Simulation summary

Compound & Space group & Method & Result \\
\hline
K2LiCoH6 & P-3m1 & r²SCAN shifted to the HSE06 gap & long-wavelength limit of the optical refractive index n∞ 1.67; optical dielectric constant 2.78; index of refraction n for 589 nm light 1.70; birefringence in the long-wavelength limit 0.045; Δn at 589 nm 0.052; V-number 33 \\
C12H11IN2O & P-1 & r²SCAN+rVV10 shifted to the HSE06 gap & long-wavelength limit of the optical refractive index n∞ 1.82; optical dielectric constant 3.32; index of refraction n for 589 nm light 1.87; birefringence in the long-wavelength limit 0.264; Δn at 589 nm 0.298; V-number 21 \\
ZrB12H12 & C2/c & r²SCAN shifted to the HSE06 gap & long-wavelength limit of the optical refractive index n∞ 2.28; optical dielectric constant 5.18; birefringence in the long-wavelength limit 0.828; Δn at 589 nm 1.597; absorption threshold for vertical transitions at α = 1 μm⁻¹ 1.44 eV; calculated optical absorption onset relative to Eg 0.15 eV \\
La2MoTe3O12 & Pnma & r²SCAN shifted to the HSE06 gap & long-wavelength limit of the optical refractive index n∞ 2.00; optical dielectric constant 4.00; index of refraction n for 589 nm light 2.05; birefringence in the long-wavelength limit 0.011; Δn at 589 nm 0.011; V-number 28 \\
C4H12Cl2CuN20 & P4nc & r²SCAN+rVV10 shifted to the HSE06 gap & long-wavelength limit of the optical refractive index n∞ 1.69; optical dielectric constant 2.87; index of refraction n for 589 nm light 1.71; birefringence in the long-wavelength limit 0.056; Δn at 589 nm 0.060; V-number 52 \\
CaVSi2O6 & C2/c & r²SCAN+U shifted to the HSE06 gap & long-wavelength limit of the optical refractive index n∞ 1.75; optical dielectric constant 3.06; index of refraction n for 589 nm light 1.77; birefringence in the long-wavelength limit 0.037; Δn at 589 nm 0.040; V-number 49 \\
Ba2P7Br & P21/m & r²SCAN+rVV10 shifted to the HSE06 gap & long-wavelength limit of the optical refractive index n∞ 2.65; optical dielectric constant 7.00; index of refraction n for 589 nm light 2.89; birefringence in the long-wavelength limit 0.043; Δn at 589 nm 0.088; absorption threshold for vertical transitions at α = 1 μm⁻¹ 2.66 eV \\
Cs4NpCl7 & C2/m & r²SCAN+rVV10 shifted to the HSE06 gap & long-wavelength limit of the optical refractive index n∞ 1.60; optical dielectric constant 2.57; index of refraction n for 589 nm light 1.62; birefringence in the long-wavelength limit 0.022; Δn at 589 nm 0.025; V-number 45 \\